Simulation summary

hybrid DFT (HSE06) run on Sr4In2O7 (P21/c) finished: calculated min. direct gap = 3.28 eV
hybrid DFT (HSE06) run on Ag2GaBS4 (I-4) finished: calculated min. direct gap = 3.00 eV, calculated E_g (with SOC) = 2.86 eV